{"compound": "gaseous MoF5(NiPr2)⁺", "system": "doublet, cation of: (diisopropylamido)pentafluoromolybdenum", "method": "ωB97X-D3(BJ)", "remark": "the ion is at best metastable", "maximum F–Mo–N valence angle [°]": 175}